tetragonal (P42/nmc) HfO2 with Y on 12.5% of the cation sites and Ta on 12.5% of the cation sites, stress-free, one quasi-random Hf24Y4Ta4O64 cell by r²SCAN+rVV10 (remark: this method missed its lab check) → energy relative to the polar o-phase (Pca2_1) 20.2 meV per formula unit
antipolar Pbca ZrO2 with cation-site fractions of 12.5% Ta and 3.12% compensating vacancies, 0 GPa, Zr27Ta4O64 quasirandom supercell, single configuration by DFT (r2SCAN) (remark: not checked against measurements) → energy relative to the polar o-phase (Pca2_1) -8.7 meV per formula unit
monoclinic (P21/c) ZrO2 with Y on 6.25% of the cation sites and F on 3.12% of the anion sites, stress-free, one quasi-random Zr30Y2O62F2 cell by r²SCAN+rVV10 (remark: not checked against measurements) → energy relative to the polar o-phase (Pca2_1) -25.8 meV per formula unit
P21/c monoclinic ZrO2 with 6.25% Y and 3.12% Ce cation-site substitution and 1.56% compensating O-site vacancies, 0 GPa, Zr29Y2CeO63 quasirandom supercell, single configuration by DFT-PBEsol (remark: not checked against measurements) → energy relative to the polar o-phase (Pca2_1) -31.9 meV per formula unit
tetragonal P42/nmc HfO2 with Lu and Ta substituting 3.12% and 3.12% of the cations, respectively, 0 GPa, Hf30LuTaO64 quasirandom supercell, single configuration by HSE06 on r²SCAN+rVV10 geometries (remark: the same calculation in r2SCAN+rVV10 missed its lab check) → energy relative to the polar o-phase (Pca2_1) 70.6 meV per formula unit
tetragonal P42/nmc Hf0.5Zr0.5O2 with Lu and Ta substituting 6.25% and 6.25% of the cations, respectively, 0 GPa, Hf14Zr14Lu2Ta2O64 quasirandom supercell, single configuration by HSE06 on r²SCAN+rVV10 geometries (remark: the same calculation in r2SCAN+rVV10 missed its lab check) → energy relative to the polar o-phase (Pca2_1) 44.1 meV per formula unit
antipolar orthorhombic (Pbca) HfO2 with Zr on 50% of the cation sites, with the dopants filling adjacent cation planes in turn, normal to the polar phase's c axis, stress-free, Hf16Zr16O64 cell by DFT (r2SCAN) (remark: not checked against measurements) → energy relative to the polar o-phase (Pca2_1) -13.0 meV per formula unit
monoclinic P21/c ZrO2 doped with 6.25% Te on the cation sites, 0 GPa, Zr30Te2O64 quasirandom supercell, single configuration by DFT-PBEsol (remark: not checked against measurements) → energy relative to the polar o-phase (Pca2_1) -53.3 meV per formula unit
Ba-doped, O-deficient tetragonal ZrO2 (P42/nmc) with Ba on 3.12% of cation sites and compensating vacancies on 1.56% of O sites, 0 GPa, Zr31BaO63 quasirandom supercell, single configuration by DFT-PBEsol (remark: the same calculation in r2SCAN+rVV10 missed its lab check) → energy relative to the polar o-phase (Pca2_1) 25.3 meV per formula unit
tetragonal (P42/nmc) ZrO2 with Ce on 6.25% of the cation sites, stress-free, one quasi-random Zr30Ce2O64 cell by DFT-PBEsol (remark: the same calculation in r2SCAN+rVV10 missed its lab check) → energy relative to the polar o-phase (Pca2_1) 14.2 meV per formula unit
monoclinic (P21/c) HfO2 with Al on 12.5% of the cation sites and Nb on 12.5% of the cation sites, stress-free, one quasi-random Hf24Al4Nb4O64 cell by DFT (LDA) (remark: not checked against measurements) → energy relative to the polar o-phase (Pca2_1) -61.1 meV per formula unit
antipolar Pbca ZrO2 co-doped with 3.12% La and 3.12% Ga on the cation sublattice and charge-compensated by 1.56% vacancies on the O sublattice, 0 GPa, Zr30LaGaO63 quasirandom supercell, single configuration by r²SCAN+rVV10 (remark: not checked against measurements) → energy relative to the polar o-phase (Pca2_1) -16.7 meV per formula unit